Simulation summary

We ran r2SCAN on a neutral vanadium-on-Ni antisite defect (next to 8 Ni, 2 Si and 2 V) in Ni₆VSi (space group P4/mmm, #123) (32-atom cell) and found that its mean radial shift ⟨Δr⟩ of the defect's first neighbours (negative if inward) is 0.028 Å and its maximum change in position of a host atom is 0.056 Å.

When a neutral Ta vacancy (next to 4 Co and 8 Ru) in Ta2Ru5Co (space group P4/mmm) (32-atom cell) is calculated with r2SCAN, the mean radial shift ⟨Δr⟩ of the defect's first neighbours (negative if inward) is -0.088 Å and the maximum change in position of a host atom is 0.106 Å.

We ran r2SCAN on a neutral vacancy on the Pd sublattice (V_Pd) in AuPdRhZr (space group Pmmm, #47) (32-atom cell) and found that its mean radial shift ⟨Δr⟩ of the defect's first neighbours (negative if inward) is -0.038 Å and its maximum change in position of a host atom is 0.062 Å.

When a neutral vacancy on the Sr sublattice (V_Sr) in Rh₄MgSr (space group F-43m, #216) (24-atom cell) is calculated with r2SCAN, the mean radial shift ⟨Δr⟩ of the defect's first neighbours (negative if inward) is -0.196 Å and the maximum change in position of a host atom is 0.384 Å.

When a neutral vacancy on the Ta sublattice (V_Ta) in alpha-CTa₂ (space group P-3m1, #164) (27-atom cell) is calculated with r2SCAN, the mean radial shift ⟨Δr⟩ of the defect's first neighbours (negative if inward) is 0.087 Å and the maximum change in position of a host atom is 0.087 Å.

When a neutral vacancy on the In sublattice (V_In) (site 2 of 4) in GaIn₄BAs₆ (space group P1, #1) (36-atom cell) is calculated with r2SCAN, the mean radial shift ⟨Δr⟩ of the defect's first neighbours (negative if inward) is -0.312 Å and the maximum change in position of a host atom is 0.567 Å.

When a neutral vacancy on the Ga sublattice (V_Ga) (site 2 of 2) in Ga₂CdSe₂Te₂ (space group P1, #1) (35-atom cell) is calculated with r2SCAN, the mean radial shift ⟨Δr⟩ of the defect's first neighbours (negative if inward) is -0.158 Å and the maximum change in position of a host atom is 1.122 Å.

When a neutral As-on-Li antisite defect (As_Li) in ZrCaLi₂As₄ (space group P4mm, #99) (32-atom cell) is calculated with r2SCAN, the mean radial shift ⟨Δr⟩ of the defect's first neighbours (negative if inward) is 0.051 Å and the maximum change in position of a host atom is 0.148 Å.

When a neutral Mg-on-Sc antisite defect (Mg_Sc) (site 1 of 3) in Pt₄Sc₅Mg (space group P4/mmm, #123) (40-atom cell) is calculated with r2SCAN, the mean radial shift ⟨Δr⟩ of the defect's first neighbours (negative if inward) is 0.004 Å and the maximum change in position of a host atom is 0.078 Å.

When a neutral vacancy on the Ge sublattice (V_Ge) (site 2 of 2) in La₈Ge₅As (space group I-4, #82) (28-atom cell) is calculated with r2SCAN, the mean radial shift ⟨Δr⟩ of the defect's first neighbours (negative if inward) is 0.065 Å and the maximum change in position of a host atom is 0.144 Å.

When a neutral vacancy on the Sn sublattice (V_Sn) in SnLa₂I₂ (space group P-3m1, #164) (35-atom cell) is calculated with r²SCAN+D3(BJ), the mean radial shift ⟨Δr⟩ of the defect's first neighbours (negative if inward) is 0.014 Å and the maximum change in position of a host atom is 0.067 Å.

We ran r2SCAN on a neutral vacancy on the Cr sublattice (V_Cr) in Cr₂CaB₆ (space group Immm, #71) (27-atom cell) and found that its mean radial shift ⟨Δr⟩ of the defect's first neighbours (negative if inward) is -0.024 Å and its maximum change in position of a host atom is 0.062 Å.

When a neutral Al vacancy (site 2 of 4) in Sc2GaAl5N8 (space group Cm) (64-atom cell) is calculated with HSE06, the mean radial shift ⟨Δr⟩ of the defect's first neighbours (negative if inward) is 0.164 Å and the maximum change in position of a host atom is 0.263 Å.

We ran r2SCAN on a neutral vacancy on the Ge sublattice (V_Ge) (6-fold site) in NiSrGe₃ (space group I4mm, #107) (25-atom cell) and found that its mean radial shift ⟨Δr⟩ of the defect's first neighbours (negative if inward) is 0.204 Å and its maximum change in position of a host atom is 0.206 Å.

We ran HSE06 on a neutral Pb vacancy in PbTiO3 (space group P21/m) (30-atom cell) and found that its mean radial shift ⟨Δr⟩ of the defect's first neighbours (negative if inward) is 0.202 Å and its maximum change in position of a host atom is 0.792 Å.

We ran r²SCAN+D3(BJ) on a neutral vacancy on the Cl sublattice (V_Cl) in ZrSHCl (space group R3m, #160) (28-atom cell) and found that its mean radial shift ⟨Δr⟩ of the defect's first neighbours (negative if inward) is -0.052 Å and its maximum change in position of a host atom is 0.169 Å.

When a neutral Au-on-Ag antisite in AuAg2Sn (space group P4/mmm) (32-atom cell) is calculated with r2SCAN, the mean radial shift ⟨Δr⟩ of the defect's first neighbours (negative if inward) is 0.006 Å and the maximum change in position of a host atom is 0.033 Å.

We ran r2SCAN on a neutral Ag-on-In antisite (site 2 of 2) in Ti12AgIn3 (space group P4/mmm) (32-atom cell) and found that its mean radial shift ⟨Δr⟩ of the defect's first neighbours (negative if inward) is -0.013 Å and its maximum change in position of a host atom is 0.033 Å.

We ran r²SCAN+D3(BJ) on a neutral S vacancy (site 4 of 5) in Hf2Ti2S5Se3 (space group Pm) (24-atom cell) and found that its mean radial shift ⟨Δr⟩ of the defect's first neighbours (negative if inward) is 0.091 Å and its maximum change in position of a host atom is 0.140 Å.

When a neutral Se-on-S antisite defect (Se_S) (site 3 of 5) in Ga₈Se₃S₅ (space group P3m1, #156) (48-atom cell) is calculated with HSE06+D3, the mean radial shift ⟨Δr⟩ of the defect's first neighbours (negative if inward) is 0.056 Å and the maximum change in position of a host atom is 0.058 Å.

We ran r2SCAN on a neutral vacancy on the Ge sublattice (V_Ge) in PtPdGe (space group P6₃mc, #186) (36-atom cell) and found that its mean radial shift ⟨Δr⟩ of the defect's first neighbours (negative if inward) is -0.057 Å and its maximum change in position of a host atom is 0.131 Å.

We ran r2SCAN on a neutral Ti-on-Ir antisite in Ti2CrIr (space group P4/mmm) (32-atom cell) and found that its mean radial shift ⟨Δr⟩ of the defect's first neighbours (negative if inward) is 0.032 Å and its maximum change in position of a host atom is 0.092 Å.

When a neutral Ni-on-Ir antisite in CaIrNi (space group C2/m) (36-atom cell) is calculated with r2SCAN, the mean radial shift ⟨Δr⟩ of the defect's first neighbours (negative if inward) is -0.017 Å and the maximum change in position of a host atom is 0.044 Å.

When a neutral vacancy on the Se sublattice (V_Se) (site 2 of 3) in Sn₃TiS₅Se₃ (space group P1, #1) (24-atom cell) is calculated with r²SCAN+D3(BJ), the mean radial shift ⟨Δr⟩ of the defect's first neighbours (negative if inward) is 0.014 Å and the maximum change in position of a host atom is 0.501 Å.